DFT results

Within r2SCAN+rVV10, a Ni dopant on a Ga site in tetragonal CuHg2GaSe4 (I-4) (1 in 5) is found to have a substitutional energy of 1.57 eV.
Within PET-MAD-S 1.6 (machine-learned potential), a Cd dopant on a Ga site in tetragonal Sc5Ru4Ga (P4/mmm) (1 in 4) is found to have a substitutional energy of 0.77 eV.
A P dopant on a Sb site (4-fold site) in orthorhombic BaPdZnSb2 (Cmme) (1 in 12) was studied in PET-MAD-S 1.6 (machine-learned potential), where its substitutional energy equals 0.28 eV.
Within HSE06, Sb substituting for Te in Y2Se2Te (Immm) (1 in 7) is found to have a substitutional energy of 2.02 eV.
Within vdW-DF, a Sn dopant on a Pb site (site 1 of 2) in monoclinic SrCaPb2Te4 (P2/m) (1 in 8) (remark: doubtful: it includes the strain energy of another functional's geometry) is found to have a substitutional energy of 0.40 eV.
A Mg dopant on a Cu site in orthorhombic Cu2GeS2Se (Imm2) (1 in 10) was studied in vdW-DF2 (remark: doubtful: it includes the strain energy of another functional's geometry), where its substitutional energy equals -2.10 eV.
Ag substituting for Si in MgSiO3 post-perovskite (Cmcm) (1 in 6) was studied in AM05 (remark: doubtful: it includes the strain energy of another functional's geometry), where its substitutional energy equals 9.73 eV.
A Si dopant on a C site in rhombohedral Na2MgC2O6 (R-3) (1 in 8) was studied in optB88-vdW (remark: doubtful: it includes the strain energy of another functional's geometry), where its substitutional energy equals -2.16 eV.
A P dopant on a N site in pyrite-type GeN2 (1 in 16) was studied in r²SCAN, where its substitutional energy equals 2.40 eV.
Within HSE06, a Te dopant on an I site in monoclinic BaH4O2I2 (C2/c) (1 in 8) is found to have a substitutional energy of 2.24 eV.
Within LDA, a N dopant on a S site (site 4 of 4) in hexagonal TaWV2S8 (P-6m2) (1 in 24) (remark: doubtful: it includes the strain energy of another functional's geometry) is found to have a substitutional energy of 1.25 eV.
Within GGA-PBEsol, an As dopant on a Si site in trigonal Ti6Ge2Si (P31m) (1 in 6) is found to have a substitutional energy of -0.62 eV.
Ti substituting for Mn in MnNiF6 (R-3) (1 in 4) was studied in r2SCAN+rVV10, where its substitutional energy equals -4.85 eV.
O substituting for N (site 4 of 4) in TaNb2N3 (Imm2) (1 in 12) was studied in HSE06 (remark: doubtful: it includes the strain energy of another functional's geometry), where its substitutional energy equals -0.65 eV.
Within r2SCAN+rVV10, a Sn dopant on a W site (next to 6 Te) in trigonal W2Mo2STe7 (P3m1) (1 in 6) is found to have a substitutional energy of 3.02 eV.
A Cu dopant on a Ge site (site 3 of 3) in triclinic CaGe2O5 (P-1) (1 in 8) was studied in GGA-PBEsol, where its substitutional energy equals 5.97 eV.
A La dopant on an Y site in tetragonal Y2Zn2In (P4/mbm) (1 in 12) was studied in HSE06, where its substitutional energy equals 0.31 eV.
Within SevenNet-0+D3(BJ) (machine-learned potential), a Cl dopant on a S site (site 1 of 6) in trigonal Cd7HgS6Te2 (P3m1) (1 in 18) is found to have a substitutional energy of -0.31 eV.
Within PET-OMat-S (machine-learned potential), a Zn dopant on an Ag site in tetragonal SrAg2GaGe (I4mm) (1 in 10) is found to have a substitutional energy of -0.18 eV.
A Ge dopant on an In site (site 1 of 2) in cubic indium oxide (1 in 16) was studied in r2SCAN+rVV10 (remark: doubtful), where its substitutional energy equals 1.00 eV.
Within r²SCAN, a Ga dopant on a Si site (next to 1 Ge and 3 Si) in tetragonal ordered Ge0.4Si0.6 (I41) (1 in 24) (remark: doubtful) is found to have a substitutional energy of 0.48 eV.
A Si dopant on a Sb site in orthorhombic InAl3P2Sb2 (Cmm2) (1 in 8) was studied in r2SCAN+SOC (remark: doubtful: it includes the strain energy of another functional's geometry), where its substitutional energy equals 1.14 eV.
Within OFR2, an Al dopant on an In site (site 3 of 4) in monoclinic In4Ga3As7 (Cm) (1 in 12) (remark: doubtful: it includes the strain energy of another functional's geometry) is found to have a substitutional energy of -0.48 eV.
A Nb dopant on an Y site in A-type yttrium oxide (P-3m1) (1 in 18) was studied in r2SCAN+rVV10, where its substitutional energy equals 4.70 eV.
Within r2SCAN+SOC, an As dopant on a Sb site (4-fold site) in tetragonal BaPd2Sb2 (P4/nmm) (1 in 12) (remark: doubtful: it includes the strain energy of another functional's geometry) is found to have a substitutional energy of 0.09 eV.
A Nb dopant on a Co site in B20 cobalt monosilicide (1 in 16) was studied in r²SCAN, where its substitutional energy equals 2.66 eV.
A Br dopant on a S site in cubic WSTe (F-43m) (1 in 16) was studied in HSE06 (remark: doubtful: the cells may differ in a second way, such as a distortion that only some of them made, so their differences needn't come from the stated change), where its substitutional energy equals 0.58 eV.
S substituting for Se in a sheet of Mg2SeI2 (1 in 7) was studied in MACE-MPA-0 (machine-learned potential), where its substitutional energy equals -0.20 eV.
A Ga dopant on a Sb site (6-fold site) in rhombohedral Sb4Te3 (R-3m) (1 in 16) was studied in HSE06 (remark: doubtful: it includes the strain energy of another functional's geometry), where its substitutional energy equals -0.21 eV.
A W dopant on a Lu site in zircon-type lutetium orthovanadate (1 in 6) was studied in HSE06, where its substitutional energy equals 7.46 eV.
Within PET-OMat-S (machine-learned potential), a Cu dopant on a Pt site in hexagonal TaMoRu3Pt3 (P-6m2) (1 in 9) is found to have a substitutional energy of 0.96 eV.
Within HSE06, a S dopant on a N site (site 2 of 2) in orthorhombic Nb4Cr4CN3 (Amm2) (1 in 6) is found to have a substitutional energy of 3.12 eV.